Computed values

According to PET-MAD-S 1.6 (machine-learned potential), TiNb2Si2 in P4/mbm has a heat of formation of -0.80 eV atom⁻¹.
According to MACE-MPA-0 (machine-learned potential), spinel CdIn2O4 in Fd-3m has a heat of formation of -1.61 eV atom⁻¹.
According to r2SCAN+rVV10, Zn3InO4 in I-42m (remark: doubtful: it includes the strain energy of another functional's geometry) has a heat of formation of -1.55 eV atom⁻¹.
According to PBEsol, Pb4SnS4Se in R-3m has a heat of formation of -0.54 eV atom⁻¹.
At the PBEsol level, Cd2Sn2ZnSe5 in R3m shows a heat of formation of -0.40 eV atom⁻¹.
According to TM, ZrNb3CN3 in Amm2 has a heat of formation of -1.19 eV atom⁻¹.
According to r²SCAN, InGaPBi in P3m1 has a heat of formation of -0.17 eV atom⁻¹.
According to r2SCAN+D3(BJ), Li2TeBr6 in P-31m has a heat of formation of -1.20 eV atom⁻¹.
According to HSE06, Sr5Se4Te in Immm has a heat of formation of -2.19 eV atom⁻¹.
According to rVV10, Ti2CAs in R3m has a heat of formation of -0.79 eV atom⁻¹.
According to r²SCAN, BaCaCdSb2 in Cmc21 has a heat of formation of -1.07 eV atom⁻¹.
According to SevenNet-0+D3(BJ) (machine-learned potential), Zn2SCl2 in P-3m1 has a heat of formation of -1.02 eV atom⁻¹.
According to r²SCAN, AlSb3Nb4O16 in P1 has a heat of formation of -2.41 eV atom⁻¹.
At the PBEsol level, Sb3O4I in P4/mmm shows a heat of formation of -1.12 eV atom⁻¹.
At the r²SCAN level, SbGaPAs in R3m shows a heat of formation of -0.02 eV atom⁻¹.
According to HSE06, TiAg2 in P4/nmm (remark: doubtful: it includes the strain energy of another functional's geometry) has a heat of formation of -0.02 eV atom⁻¹.
At the LDA level, beta-Nb2C in P-31m shows a heat of formation of -0.57 eV atom⁻¹. When Nb2C (phase not stated) is measured, the formation enthalpy is -45.4 kcal/mol (298 K).
According to LDA, Y6SnSiC2 in Fm-3m has a heat of formation of -0.65 eV atom⁻¹.
At the r2SCAN+rVV10 level, CsKScInCl6 in R3 shows a heat of formation of -2.16 eV atom⁻¹.
According to HSE06, MgYFe4 in F-43m has a heat of formation of 0.07 eV atom⁻¹.
At the LDA level, Nb3CoAl3Ge2 in P-62m shows a heat of formation of -0.46 eV atom⁻¹.
At the PET-OMat-S (machine-learned potential) level, Li3GaI4 in I4/mmm shows a heat of formation of -1.06 eV atom⁻¹.
According to revTPSS, Sc4Se3S in Pm-3m has a heat of formation of -1.75 eV atom⁻¹.
According to r²SCAN, Ba2Ag2Bi2Se5S in Pm has a heat of formation of -1.03 eV atom⁻¹.